First-principles data

nickel selenide NiSe [Fm-3m]; DFT (PBEsol); ρ_calc 7.756 g/cm3; mean NN distance 2.452 Å; a-axis length 4.903 Å; mean bond length between the Se site and its 6 nearest neighbours 2.452 Å; vs measured: NiSe (phase not stated): density = 7.2 g/cm³ (300 K)
Nd2Ti2O5Se [P4/mmm]; SevenNet-l3i5 (machine-learned potential); G_Hill 40.66 GPa; E_VRH 110.5 GPa; elastic tensor component C11 274.7 GPa; elastic tensor component C12 132.6 GPa; elastic tensor component C13 60.71 GPa; elastic tensor component C33 174.7 GPa